Calculated properties

With DD-PBE0 on HSE06 geometries, we obtain for Ti on Hf's site in HfO2 in Pca21 (charge -2, spin 1, about C1 symmetry, nucleus: Hf with 7 O at 2.06 to 2.28 Å, 3.51 Å from the atom with the most spin) (remark: hardly checked against measurements for such a metal; the electron may be partly the host's own; the isotropic part lacks core polarization) an isotropic hyperfine coupling constant of ¹⁷⁷Hf of 2.88 MHz and a ¹⁷⁷Hf dipolar HFC A_dip (A∥ = A_iso + 2A_dip) of 0.13 MHz.